DFT results

| Compound | Space group | System | Theory | Lowest optical phonon at the zone centre (negative if imaginary) [cm⁻¹] |
|---|---|---|---|---|
| rhombohedral Bi$_2$Sb$_2$S$_3$Te$_3$ | R$\bar{3}$m | +2.25% shear, axes [1$\bar{1}$00] and [0001] | PET-MAD-S 1.6+D3(BJ) (machine-learned potential) | 15.04 |